{"formula": "Tl3AlGa2Se5Te", "sg": "Cm, monoclinic", "xc": "r²SCAN+D4", "energy of mixing ΔE_mix (reference states: Tl3Ga3Se5Te and Tl3Al3Se5Te, both in space group Cm) [meV per atom]": -3.312}